epsilon-dititanium nitride in P4<sub>2</sub>/mnm; GGA-PBEsol (remark: not checked against measurements); square of the intraband plasma energy along the a axis 10.3 eV²; (ħω_p,c)² 25.7 eV²
Pd<sub>2</sub>In<sub>3</sub> intermetallic in P-3m1; RPBE (remark: not checked against measurements); square of the intraband plasma energy along the a axis 32.2 eV²; (ħω_p,c)² 19.9 eV²
C15 Al<sub>2</sub>La; GGA-PBEsol (remark: not checked against measurements); Drude plasma frequency squared, (ħω_p,D)² 14.0 eV²
D022 VNi<sub>3</sub>; r2SCAN meta-GGA (remark: not checked against measurements); square of the intraband plasma energy along the a axis 15.0 eV²; (ħω_p,c)² 15.5 eV²